First-principles data

compound	case	functional	remark	energy of the crystal that it was cut from relative to the bulk monoclinic (P21/c) phase [meV per cation]
a free-standing (110) film of 6 cation layers cut from tetragonal (P42/nmc) ZrO2	indexed on a 3.6 × 3.6 × 5.2 Å cell, with 1 × (O replaced by 2 F) on each face per 26 Å² cell	PBEsol on r2SCAN+rVV10 geometries	not checked against measurements	78.7
freestanding HfO2 membrane with (011) faces and 8 cation layers, derived from the polar oIII polymorph (Pca2_1)	uncapped film with its in-plane lattice relaxed, polar direction c, areas of the unrelaxed cut, sides named by that cut's polarization	HSE06 on r2SCAN+rVV10 geometries	not checked against measurements	72.4
freestanding Hf0.5Zr0.5O2 membrane with (011) faces and 8 cation layers, derived from the polar oIII polymorph (Pca2_1)	unpassivated surfaces, lateral cell optimized, polar direction c, Hf and Zr ordered in alternate layers, areas and face polarities refer to the film as cut	PBEsol on r2SCAN+rVV10 geometries	not checked against measurements	55.2